crystal	symmetry	method	volume [Å³ per atom]
Ga2Te5	P21/c	r²SCAN+rVV10	33.5
Ca5Ir3O12 (calcium iridium oxide)	No. 189	r2SCAN meta-GGA	12.2
NaY2Mg2AsS4	C2/m	r2SCAN meta-GGA	21.2
Ti4CN3	No. 166	r2SCAN meta-GGA	9.6